Computed values

formula & case & functional & remark & result \\
\hline
2×1-reconstructed silicon (001) surface passivated with hydrogen & reaction Ga(CH3)3(g) + H* → Ga(CH3)2* + CH4(g) (exchange with a surface group; the two bonds swap partners) at a surface Si atom, in-plane supercell area of 2.36 nm² & transition-state theory on HSE06-D3(BJ)//r2SCAN+rVV10 with a CCSD(T) cluster correction & not checked against measurements & log10(k/s⁻¹) from the adsorbed state at 800 °C 5.8; log10(k/s⁻¹) from the adsorbed state at 1000 °C 6.8 \\
wurtzite ZnO doped with 25% Be on the cation sites & (0001) film, 0% biaxial strain, one Zn$_{36}$Be$_{12}$O$_{48}$ SQS, single-domain & PBEsol & not checked against measurements & piezoelectric modulus e$_{33}$ 1.06 C/m2; piezoelectric modulus e$_{31}$ -0.58 C/m2; piezoelectric modulus e$_{15}$ -0.42 C/m2; thin-film piezoelectric stress constant e31,f (clamped) -1.05 C/m2 \\